Ga₄Al₂P₃N₃ (C222) / AM05 (remark: doubtful) / mean clamped-ion dielectric constant: 8.831 / directionally averaged long-wavelength refractive index: 2.972
Lu₂S₃ (R3̄c) / r2SCAN+D3(BJ) / mean clamped-ion dielectric constant: 5.792 / directionally averaged long-wavelength refractive index: 2.407 / signed birefringence (nε − nω): -0.015
ordered AgBr₀.₇₅Cl₀.₂₅ (P4̄3m) / r2SCAN+D3(BJ) / mean clamped-ion dielectric constant: 3.934 / directionally averaged long-wavelength refractive index: 1.984 / signed birefringence (nε − nω): 0.000
rock-salt AgBr / PBE / mean clamped-ion dielectric constant: 5.877 / directionally averaged long-wavelength refractive index: 2.424 / signed birefringence (nε − nω): 0.000; vs observed: electronic permittivity = 4.62 (NaCl type), refractive index = 2.2 (infrared)
NaLiMg2V2O8 (Amm2) / PBE / mean clamped-ion dielectric constant: 3.458 / directionally averaged long-wavelength refractive index: 1.860
Y₃InO₆ (Pc) / PBEsol / mean clamped-ion dielectric constant: 4.507 / directionally averaged long-wavelength refractive index: 2.123
ordered K₀.₅Rb₀.₅H (P4/mmm) / PBEsol / mean clamped-ion dielectric constant: 2.907 / directionally averaged long-wavelength refractive index: 1.705 / signed birefringence (nε − nω): -0.003
Cs₆Cl₅Br (Cmmm) / PBE / mean clamped-ion dielectric constant: 2.962
InAl₄GaN₆ (Cm) / PBEsol / mean clamped-ion dielectric constant: 5.248
In₃Al₂BN₆ (P31m) / PBEsol (remark: doubtful) / mean clamped-ion dielectric constant: 7.532 / directionally averaged long-wavelength refractive index: 2.744
TiPtSi (F4̄3m) / r2SCAN (remark: doubtful) / mean clamped-ion dielectric constant: 16.33 / directionally averaged long-wavelength refractive index: 4.042
Zn₄Se₂TeS (I4̄2m) / LDA / mean clamped-ion dielectric constant: 7.686 / directionally averaged long-wavelength refractive index: 2.772
YScIn₂N₄ (Pmm2) / PBE / mean clamped-ion dielectric constant: 9.486 / directionally averaged long-wavelength refractive index: 3.080
ZnGeO₂ (Pm) / PBEsol / mean clamped-ion dielectric constant: 5.175 / directionally averaged long-wavelength refractive index: 2.275
Mg3Zn2CdTe6 (Cm) / PBEsol / mean clamped-ion dielectric constant: 7.233 / directionally averaged long-wavelength refractive index: 2.689
In₂AlP₂As (P3m1) / LDA (remark: doubtful) / mean clamped-ion dielectric constant: 11.87 / directionally averaged long-wavelength refractive index: 3.445